crystal, system, method, length of the Ta-O bond being cleaved [angstrom], Mayer bond order of the breaking Ta–O bond, length of the H-Si bond being cleaved [angstrom], Mayer bond order of the breaking H–Si bond, bond-forming Ta···Si distance [angstrom], Mayer bond order of the developing tantalum–silicon bond
gas-phase silyl-transfer TS leading from the reactants Ta(CH₃O)₅ and SiH₄ to the products Ta(CH₃O)₄(SiH₃) and CH₃OH, on the S = 0 spin surface, ωB97X-D3(BJ), 2.15, 0.50, 1.87, 0.38, 2.94, 0.49